GGA-PBEsol gives the band of the bend of SiH bonded to three Si (mixed with the symmetric Si-C stretch of CH3 bonded to Si; 3 modes per cell) at the reacting site after the step Si-H* + SiMe3Cl → Si-SiMe3* + HCl on H-terminated Si(100)-(2×1) (one H per dimer atom) (cell area 1.2 nm²) (remark: not checked against measurements; the product may have lower forms; rough, from few k-points) an infrared intensity (per cell, summed over both in-plane directions) of 570 km/mol.
GGA-PBEsol predicts that the band of the symmetric C-H stretch of CH3 bonded to C (3 modes per cell) at the reacting site before the step O-H* + O-Hf(NEtMe)3* → (O)2Hf(NEtMe)2* + HNEtMe (earlier: Hf(NEtMe)4 binds at O-H and loses NEtMe as HNEtMe) on amorphous SiO2 surface with 4.1 OH groups per nm² (cell area 1.5 nm²) (remark: not checked against measurements; one small patch, and a learned potential made the glass; rough, from few k-points) has an infrared intensity (per cell, summed over both in-plane directions) of 150 km/mol.
GGA-PBEsol gives the band of the antisymmetric C-H stretch of CH3 bonded to Si (4 modes per cell) at the reacting site after the step N-H* + SiMe2(NMe2)2 → N-SiMe2(NMe2)* + HNMe2 on β-phase Si3N4 (0001) surface with areal densities of 6.0 NH2/nm² and 6.0 NH/nm² (cell area 1.5 nm²) (remark: not checked against measurements; the product may have lower forms; rough, from few k-points) an infrared intensity (per cell, summed over both in-plane directions) of 27 km/mol.